First-principles data

We ran DFT-HSE06 on rhombohedral DyNaSe2 (R-3m) (remark: doubtful: the run may have ended in a false, metastable or unconverged electronic or spin state) and found that its calculated E_gap is 0.00 eV. We ran BEEF-vdW on monoclinic Al2Mg2Se3Te2 (C2/m) and found that its calculated E_gap is 0.00 eV. We ran HSE06+D3(BJ) on a nanosheet of rhombohedral PdPt3Se8 (R-3m) (2 layers) and found that its calculated E_gap is 0.74 eV. When the (10-10) surface plane of hexagonal GeMnTa (P-62m) (11.1 Å film) is calculated with HSE12s, the calculated E_gap is 0.00 eV. When orthorhombic AlCCo2Y (Cmcm) is calculated with HSE12s, the calculated E_gap is 0.00 eV. We ran DFT-HSE06 on the (11-20) surface plane of trigonal Cd2P2Ra (P-3m1) (11.0 Å film) and found that its calculated E_gap is 1.08 eV. We ran DFT-HSE06 on the (110) surface plane of monoclinic Nb2Te3 (P2_1/m) (9.5 Å film) and found that its calculated E_gap is 0.56 eV. When the (110) surface plane of cubic GaPdY2 (Fm-3m) (7.4 Å film) is calculated with DFT-HSE06, the calculated E_gap is 0.00 eV. We ran DFT (LDA) on the (110) surface plane of cubic MgSnSr2 (Fm-3m) (17.0 Å film) and found that its calculated E_gap is 0.00 eV. We ran mBEEF on the (11-20) surface plane of rhombohedral BiC3Ti4 (R-3m) (6.3 Å film) and found that its calculated E_gap is 0.00 eV. When the (110) surface plane of tetragonal GePb4Te5 (I4) (21.3 Å film) is calculated with HSEsol, the calculated E_gap is 1.37 eV. We ran DFT-HSE06 on monoclinic As2CaO8Zr (C2/m) and found that its calculated E_gap is 4.99 eV. When the (100) surface of BaCoO3 (Cmcm) (8.5 Å film) is calculated with r²SCAN+rVV10, the calculated E_gap is 0.00 eV. When orthorhombic Ca2O4V (Pbam) is calculated with LDA+U, the calculated E_gap is 1.90 eV. We ran DFT-PBEsol on the (10-10) surface plane of hexagonal InPd2Ti (P6_3/mmc) (7.6 Å film) and found that its calculated E_gap is 0.00 eV. When the (110) surface plane of tetragonal Al2NiTi (P4/mmm) (6.0 Å film) is calculated with MS1, the calculated E_gap is 0.00 eV. We ran DFT-HSE06 on the (0001) surface plane of rhombohedral PtRu6 (R-3m) (15.4 Å film) and found that its calculated E_gap is 0.00 eV. We ran PBEsol+DMFT on VCrGe2O8 (Imm2) and found that its calculated E_gap is 1.42 eV. When the (001) surface plane of tetragonal Rh8Sn (I4/mmm) (3.8 Å film) is calculated with DFT-HSE06, the calculated E_gap is 0.00 eV. When the (010) surface plane of double perovskite La2LiO6Sb (8.6 Å film) is calculated with DFT-HSE06, the calculated E_gap is 3.98 eV. We ran r²SCANh on cubic Ba2MnS6U (Fm-3m) (remark: doubtful) and found that its calculated E_gap is 1.27 eV. We ran LAK on the (11-20) surface plane of trigonal BrCl2Cs3 (P-3m1) (9.9 Å film) and found that its calculated E_gap is 4.43 eV. When the (100) surface plane of t-HfO2 (8.9 Å film) is calculated with PBE0@PBE (remark: doubtful: the cell's symmetry or starting geometry may have kept it from a lower structure), the calculated E_gap is 5.59 eV. In the lab, bulk HfO2 (phase not stated) shows a band gap of 5.65 eV (indirect). We ran DFT-HSE06 on trigonal ordered Ba0.75Sr0.25Si2 (P-3m1) and found that its calculated E_gap is 0.00 eV.